Simulation summary

According to PBEsol, ordered Ga0.25Sc0.25In0.5N (I-4m2, tetragonal) has a volume of 11.5 Å³ per atom.

At the MACE-MPA-0 (machine-learned potential) level, Ag2Sn (Fm-3m, cubic) shows a volume of 23.6 Å³ per atom.